Calculated properties

- reaction Ru(EtCp)(dmpd)* → Ru(CH3C(CH)CHC(CH2)CH3)(EtCp)* + H* on Ru(10-15), dmpd: 2,4-dimethylpentadienyl: harmonic transition-state theory on rev-vdW-DF2 (remark: this method missed its lab check on barriers) log10 of the forward rate constant in s⁻¹ (200 °C) 10.6, log10 of the forward rate constant in s⁻¹ (300 °C) 11.0, log10 of the forward rate constant in s⁻¹ (400 °C) 11.4, log10 of the backward rate constant in s⁻¹ (300 °C, per site at unit coverages) -3.5, log10 of the reaction probability per collision from the gas (300 °C) 0.0
- reaction Mo((CH3)3CN)2(N(CH3)2)2* → Mo((CH3)3CN)2(N(CH3)2)* + N(CH3)2* on Mo(111): harmonic transition-state theory on rev-vdW-DF2 (remark: this method missed its lab check on barriers) log10 of the forward rate constant in s⁻¹ (200 °C) 10.6, log10 of the forward rate constant in s⁻¹ (300 °C) 11.0, log10 of the forward rate constant in s⁻¹ (400 °C) 11.3, log10 of the backward rate constant in s⁻¹ (300 °C, per site at unit coverages) -6.3, log10 of the reaction probability per collision from the gas (300 °C) 0.0
- surface reaction between RhCl(CO)2* and BH2* giving Rh(CO)2* and BH2Cl* on rhodium (211): harmonic transition-state theory on RPBE//rev-vdW-DF2 log10 of the forward rate constant in s⁻¹ (200 °C, per site at unit coverages) 4.3, log10 of the forward rate constant in s⁻¹ (300 °C, per site at unit coverages) 5.8, log10 of the forward rate constant in s⁻¹ (400 °C, per site at unit coverages) 6.8, log10 of the backward rate constant in s⁻¹ (300 °C, per site at unit coverages) 7.8